Computed values

wurtzite aluminum nitride [P6_3mc], Pd_Al, charge -2, spin 1/2, about Cs symmetry, nucleus: N with 3 Al at 1.82 Å and 1 Pd at 2.15 Å, 2.15 Å from the atom with the most spin / r2SCAN on HSE06 geometries / ¹⁴N NQCC: 1.63 MHz / ∫(ρ↑ − ρ↓) dV over the atom's Voronoi cell: 0.126 electrons